First-principles data

When the bond scission of adsorbed COH that gives CO* and H* on ruthenium (10-11) is calculated with harmonic transition-state theory on RPBE//rev-vdW-DF2, the log10 of the forward rate coefficient in s⁻¹ at 200 °C is 3.9, the log10 of the forward rate coefficient in s⁻¹ at 300 °C is 5.6, the log10 of the forward rate coefficient in s⁻¹ at 400 °C is 6.7 and the lg(k$_{rev}$/s⁻¹) at 300 °C, site-normalised, unit coverages is -0.7.
We ran harmonic transition-state theory on optB88-vdW//rev-vdW-DF2 on the bond scission of adsorbed CHOH that gives HCO* and H* on nickel (111) (remark: the same calculation in rev-vdW-DF2 missed its lab check on barriers) and found that its log10 of the forward rate coefficient in s⁻¹ at 200 °C is 7.5, its log10 of the forward rate coefficient in s⁻¹ at 300 °C is 8.5, its log10 of the forward rate coefficient in s⁻¹ at 400 °C is 9.3 and its lg(k$_{rev}$/s⁻¹) at 300 °C, site-normalised, unit coverages is 3.3.
We ran harmonic transition-state theory on rev-vdW-DF2 on Ir(acac)3* → Ir(acac)2* + acac* on O-precovered Ir(111) (5.0 O/nm²) (1.61 nm² cell, acac: acetylacetonate) (remark: this method missed its lab check on clean surfaces' barriers; DFT didn't follow the whole path; may be too fast, as any rise to the separated fragments isn't counted) and found that its log10 of the forward rate coefficient in s⁻¹ at 200 °C is 0.8, its log10 of the forward rate coefficient in s⁻¹ at 300 °C is 3.2 and its log10 of the forward rate coefficient in s⁻¹ at 400 °C is 4.8.
We ran harmonic transition-state theory on rev-vdW-DF2 on CO$_{2}$ dissociation to CO + O on Mo(110) with 10.7 preadsorbed CO per nm² (surface cell area 1.12 nm²) (remark: this method missed its lab check on clean surfaces' barriers; the saddle is mainly another motion than the bond's breaking) and found that its log10 of the forward rate coefficient in s⁻¹ at 200 °C is 7.6, its log10 of the forward rate coefficient in s⁻¹ at 300 °C is 8.0, its log10 of the forward rate coefficient in s⁻¹ at 400 °C is 8.4 and its lg(k$_{rev}$/s⁻¹) at 300 °C, site-normalised, unit coverages is 0.8.
We ran harmonic transition-state theory on r2SCAN+rVV10//rev-vdW-DF2 on the reaction CHCCCH2CHCO* → CHCCCH2CHC* + O* on Rh(211) (remark: the same calculation in rev-vdW-DF2 missed its lab check on barriers; the slab's lower magnetic state isn't used) and found that its log10 of the forward rate coefficient in s⁻¹ at 200 °C is 3.5, its log10 of the forward rate coefficient in s⁻¹ at 300 °C is 5.0, its log10 of the forward rate coefficient in s⁻¹ at 400 °C is 6.0 and its lg(k$_{rev}$/s⁻¹) at 300 °C, site-normalised, unit coverages is 1.1.
When the reaction Al(C2H5)(Cp)* → Al(Cp)* + C2H5* on Al-terminated Al3Ti(110) is calculated with harmonic transition-state theory on optB88-vdW//rev-vdW-DF2 (remark: the same calculation in rev-vdW-DF2 missed its lab check on barriers; the saddle has no imaginary mode on a rigid slab), the log10 of the forward rate coefficient in s⁻¹ at 200 °C is 11.5, the log10 of the forward rate coefficient in s⁻¹ at 300 °C is 11.7, the log10 of the forward rate coefficient in s⁻¹ at 400 °C is 11.8 and the lg(k$_{rev}$/s⁻¹) at 300 °C, site-normalised, unit coverages is 11.1.
When PH$_{3}$_ads → PH$_{2}$_ads + H_ads on aluminum-terminated RuAl(100) is calculated with harmonic transition-state theory on optB88-vdW//rev-vdW-DF2 (remark: the same calculation in rev-vdW-DF2 missed its lab check on barriers; further bonds break past the saddle), the log10 of the forward rate coefficient in s⁻¹ at 200 °C is 7.9, the log10 of the forward rate coefficient in s⁻¹ at 300 °C is 8.9, the log10 of the forward rate coefficient in s⁻¹ at 400 °C is 9.6, the lg(k$_{rev}$/s⁻¹) at 300 °C, site-normalised, unit coverages is 2.3 and the log10 of the probability of reaction per surface impingement from the gas at 300 °C is -2.4.
We ran harmonic transition-state theory on r2SCAN+rVV10//rev-vdW-DF2 on dissociation of adsorbed AlBrCl2 into AlCl2* and Br* on Al-terminated Al3Ta(110) (remark: the same calculation in rev-vdW-DF2 missed its lab check on barriers) and found that its log10 of the forward rate coefficient in s⁻¹ at 200 °C is 7.0, its log10 of the forward rate coefficient in s⁻¹ at 300 °C is 8.1, its log10 of the forward rate coefficient in s⁻¹ at 400 °C is 8.8, its lg(k$_{rev}$/s⁻¹) at 300 °C, site-normalised, unit coverages is 11.4 and its log10 of the probability of reaction per surface impingement from the gas at 300 °C is 0.0.
We ran harmonic transition-state theory on r2SCAN+rVV10//rev-vdW-DF2 on surface decomposition of HCHO* to CH$_{2}$* + O* on the Si termination of TiSi$_{2}$(111) in the C54 phase (remark: the same calculation in rev-vdW-DF2 missed its lab check on barriers) and found that its log10 of the forward rate coefficient in s⁻¹ at 200 °C is 6.6, its log10 of the forward rate coefficient in s⁻¹ at 300 °C is 7.7, its log10 of the forward rate coefficient in s⁻¹ at 400 °C is 8.6, its lg(k$_{rev}$/s⁻¹) at 300 °C, site-normalised, unit coverages is -2.0 and its log10 of the probability of reaction per surface impingement from the gas at 300 °C is 0.0.
When the reaction CH3CH2C(O)CCHCHC* → CH3CH2CO* + CCHCHC* on Co(0001) is calculated with harmonic transition-state theory on RPBE//rev-vdW-DF2, the log10 of the forward rate coefficient in s⁻¹ at 200 °C is 8.3, the log10 of the forward rate coefficient in s⁻¹ at 300 °C is 9.2, the log10 of the forward rate coefficient in s⁻¹ at 400 °C is 9.8 and the lg(k$_{rev}$/s⁻¹) at 300 °C, site-normalised, unit coverages is 9.2.
When the loss of one H atom from adsorbed CH$_{3}$C(CH)NH$_{2}$ to the Al/Ni-terminated NiAl(110) surface, leaving CH$_{3}$C(CH)NH* and H* is calculated with harmonic transition-state theory on optB88-vdW//rev-vdW-DF2 (remark: the same calculation in rev-vdW-DF2 missed its lab check on barriers), the log10 of the forward rate coefficient in s⁻¹ at 200 °C is 9.2, the log10 of the forward rate coefficient in s⁻¹ at 300 °C is 10.0, the log10 of the forward rate coefficient in s⁻¹ at 400 °C is 10.6 and the lg(k$_{rev}$/s⁻¹) at 300 °C, site-normalised, unit coverages is 4.6.
We ran harmonic transition-state theory on optB88-vdW//rev-vdW-DF2 on the reaction CHCHCH* → C2H2* + CH* on Al/Co-terminated CoAl(110) (remark: the same calculation in rev-vdW-DF2 missed its lab check on barriers) and found that its log10 of the forward rate coefficient in s⁻¹ at 200 °C is 8.3, its log10 of the forward rate coefficient in s⁻¹ at 300 °C is 9.2, its log10 of the forward rate coefficient in s⁻¹ at 400 °C is 9.8 and its lg(k$_{rev}$/s⁻¹) at 300 °C, site-normalised, unit coverages is 2.2.